| crystal | space group | system | functional | remark | result |
|---|---|---|---|---|---|
| Be<sub>2</sub>ZnHgS<sub>4</sub> | P-42m | (001)-plane biaxial strain: -0.5% | AK13 | - | average high-frequency dielectric constant 5.322; long-wavelength refractive index n<sub>∞</sub> averaged over polarisation directions 2.307; Δn (n<sub>e</sub> − n<sub>o</sub>) 0.072 |
| MgCu<sub>2</sub>HfTe<sub>4</sub> | I-42m | (001)-plane biaxial strain: -3% | r2SCAN | doubtful | average high-frequency dielectric constant 8.920; long-wavelength refractive index n<sub>∞</sub> averaged over polarisation directions 2.987 |
| Ba<sub>3</sub>P<sub>2</sub>Se<sub>8</sub> | R-3m | - | HLE16 | doubtful | average high-frequency dielectric constant 5.518; long-wavelength refractive index n<sub>∞</sub> averaged over polarisation directions 2.349 |
| Rb<sub>3</sub>Sc<sub>3</sub>Te<sub>4</sub>Se<sub>2</sub> | C2/m | - | PBEsol | - | average high-frequency dielectric constant 7.787; long-wavelength refractive index n<sub>∞</sub> averaged over polarisation directions 2.791 |
| AcSeBr | P4/nmm | - | PBEsol | - | average high-frequency dielectric constant 5.420; long-wavelength refractive index n<sub>∞</sub> averaged over polarisation directions 2.328; Δn (n<sub>e</sub> − n<sub>o</sub>) -0.136 |
| SnSi<sub>4</sub>O<sub>9</sub> | C2 | - | AK13 | - | average high-frequency dielectric constant 3.112; long-wavelength refractive index n<sub>∞</sub> averaged over polarisation directions 1.764 |
| NbRhSi | F-43m | - | PBEsol | doubtful | average high-frequency dielectric constant 23.09; directionally averaged lattice thermal conductivity κ<sub>L</sub> at 300 K 43.85 W m⁻¹ K⁻¹; lattice thermal conductivity (κ<sub>xx</sub> + κ<sub>yy</sub> + κ<sub>zz</sub>)/3 at 300 K with one isotope per element 44.09 W m⁻¹ K⁻¹; long-wavelength refractive index n<sub>∞</sub> averaged over polarisation directions 4.806 |
| tetragonal lanthanum vanadate | I4<sub>1</sub>/amd | - | PBEsol | - | average high-frequency dielectric constant 4.250; long-wavelength refractive index n<sub>∞</sub> averaged over polarisation directions 2.062; Δn (n<sub>e</sub> − n<sub>o</sub>) 0.231 |
| NaLi<sub>2</sub>Lu<sub>3</sub>S<sub>6</sub> | C2/m | - | AK13 | - | average high-frequency dielectric constant 4.471; long-wavelength refractive index n<sub>∞</sub> averaged over polarisation directions 2.115 |
| BaSrCdAs<sub>2</sub> | Cmc2<sub>1</sub> | - | PBEsol | doubtful | average high-frequency dielectric constant 11.04; directionally averaged lattice thermal conductivity κ<sub>L</sub> at 300 K 1.886 W m⁻¹ K⁻¹; lattice thermal conductivity (κ<sub>xx</sub> + κ<sub>yy</sub> + κ<sub>zz</sub>)/3 at 300 K with one isotope per element 1.891 W m⁻¹ K⁻¹; long-wavelength refractive index n<sub>∞</sub> averaged over polarisation directions 3.323 |
| SrCaGe2Se4 | P2/m | +2.4% biaxial strain in the (001) plane, other dimensions held | PBEsol | doubtful | average high-frequency dielectric constant 10.39; long-wavelength refractive index n<sub>∞</sub> averaged over polarisation directions 3.224 |
| CaZrSiGeO<sub>7</sub> | P1 | - | N12 | - | average high-frequency dielectric constant 3.374; long-wavelength refractive index n<sub>∞</sub> averaged over polarisation directions 1.837 |
| Sr<sub>2</sub>ZnO<sub>2</sub>Br<sub>2</sub> | C2/m | (100)-plane biaxial strain: +1% | r²SCAN+D3(BJ)-ATM | - | average high-frequency dielectric constant 3.474; long-wavelength refractive index n<sub>∞</sub> averaged over polarisation directions 1.864 |
| MgCd<sub>3</sub>S<sub>2</sub>Te<sub>2</sub> | Fmm2 | - | PBEsol | doubtful | average high-frequency dielectric constant 6.987; long-wavelength refractive index n<sub>∞</sub> averaged over polarisation directions 2.643 |
| Cs<sub>2</sub>Rb<sub>2</sub>OI<sub>2</sub> | I4/mmm | - | r²SCAN+D3(BJ)-ATM | - | average high-frequency dielectric constant 2.860; long-wavelength refractive index n<sub>∞</sub> averaged over polarisation directions 1.691 |
| Cs<sub>2</sub>SeI<sub>4</sub> | I4/mmm | (001)-plane biaxial strain: -3% | r²SCAN+D4 | - | average high-frequency dielectric constant 3.965; long-wavelength refractive index n<sub>∞</sub> averaged over polarisation directions 1.991 |
| PbSn<sub>2</sub>ZnSe<sub>2</sub>S<sub>2</sub> | Cm | - | HLE16 | - | average high-frequency dielectric constant 7.575; long-wavelength refractive index n<sub>∞</sub> averaged over polarisation directions 2.752 |
| Ca<sub>4</sub>SbTe<sub>2</sub>Cl | I4/mmm | - | PBEsol | doubtful | average high-frequency dielectric constant 7.114; long-wavelength refractive index n<sub>∞</sub> averaged over polarisation directions 2.667 |
| Cs<sub>2</sub>RbKF<sub>4</sub> | P2/m | - | r²SCAN+D3(BJ) | - | average high-frequency dielectric constant 2.178; long-wavelength refractive index n<sub>∞</sub> averaged over polarisation directions 1.476 |
| rhombohedral RbK4AuAs2 | R-3m, rhombohedral | in the RbK4AuSb2 lattice | r2SCAN | doubtful | average high-frequency dielectric constant 6.101; long-wavelength refractive index n<sub>∞</sub> averaged over polarisation directions 2.470 |
| Ba4Sb3AsO14 | C2/m | - | PBEsol | - | average high-frequency dielectric constant 4.603; long-wavelength refractive index n<sub>∞</sub> averaged over polarisation directions 2.146 |
| KMgZnBO<sub>3</sub>Br<sub>2</sub> | R3 | - | PBEsol | - | average high-frequency dielectric constant 2.563; long-wavelength refractive index n<sub>∞</sub> averaged over polarisation directions 1.601; Δn (n<sub>e</sub> − n<sub>o</sub>) 0.017 |
| lithium azide | C2/m | - | r2SCAN | - | average high-frequency dielectric constant 2.764; long-wavelength refractive index n<sub>∞</sub> averaged over polarisation directions 1.662 |
| K2Li2MgZnTe4 | Cm | - | r2SCAN | - | average high-frequency dielectric constant 4.882; long-wavelength refractive index n<sub>∞</sub> averaged over polarisation directions 2.209 |
| BaHfP<sub>2</sub>O<sub>8</sub> | C2/m | - | r²SCAN+D3(BJ) | - | average high-frequency dielectric constant 2.829; long-wavelength refractive index n<sub>∞</sub> averaged over polarisation directions 1.682 |
| Rb2NaInI4 | P2/m | +1.5% biaxial strain in the (100) plane, other dimensions held | r²SCAN+D3(BJ)-ATM | - | average high-frequency dielectric constant 3.332; long-wavelength refractive index n<sub>∞</sub> averaged over polarisation directions 1.825 |
| Ba<sub>4</sub>PI<sub>4</sub>Br | C2/m | - | r2SCAN | - | average high-frequency dielectric constant 3.775; long-wavelength refractive index n<sub>∞</sub> averaged over polarisation directions 1.943 |
| SrCaYAgSe<sub>4</sub> | P2/m | (001)-plane biaxial strain: +1.6% | r2SCAN | - | average high-frequency dielectric constant 6.053; long-wavelength refractive index n<sub>∞</sub> averaged over polarisation directions 2.460 |
| KAuC<sub>2</sub> | P4<sub>2</sub>/mmc | (001)-plane biaxial strain: -1.2% | EV93 | - | average high-frequency dielectric constant 3.961; long-wavelength refractive index n<sub>∞</sub> averaged over polarisation directions 1.990; Δn (n<sub>e</sub> − n<sub>o</sub>) -0.421 |
| Cd<sub>2</sub>Mg<sub>2</sub>SSe<sub>3</sub> | P3m1 | - | PBEsol | doubtful | average high-frequency dielectric constant 5.742; directionally averaged lattice thermal conductivity κ<sub>L</sub> at 300 K 5.481 W m⁻¹ K⁻¹; phonon thermal conductivity κ<sub>ph</sub> in the plane normal to c at 300 K 6.373 W m⁻¹ K⁻¹; κ<sub>L</sub>,c(300 K) 3.697 W m⁻¹ K⁻¹; lattice thermal conductivity (κ<sub>xx</sub> + κ<sub>yy</sub> + κ<sub>zz</sub>)/3 at 300 K with one isotope per element 5.626 W m⁻¹ K⁻¹; long-wavelength refractive index n<sub>∞</sub> averaged over polarisation directions 2.396 |
| Zn<sub>2</sub>Ge<sub>2</sub>PAs<sub>3</sub> | C2 | - | r2SCAN | doubtful | average high-frequency dielectric constant 12.59; long-wavelength refractive index n<sub>∞</sub> averaged over polarisation directions 3.548 |
| In<sub>2</sub>H<sub>2</sub>I<sub>3</sub>Br | Fmm2 | - | r2SCAN | - | average high-frequency dielectric constant 5.404; long-wavelength refractive index n<sub>∞</sub> averaged over polarisation directions 2.325 |